Computed values

At the HSE06 level, a F-on-Te substitution (F_Te) in tetragonal BeCu₂SiTe₄ (I-42m, no. 121) shows a (+1/−1) transition level above the valence band of 0.24 eV and a (+1/−1) transition level below the conduction band of 0.57 eV.
According to HSE06, the Sr-Si pair (Sr_La–Si_Al) in rhombohedral AlLaO₃ (R-3c, no. 167) has a (+1/0) donor level above the valence band of 0.13 eV and a (+1/0) donor level below the conduction band of 5.33 eV.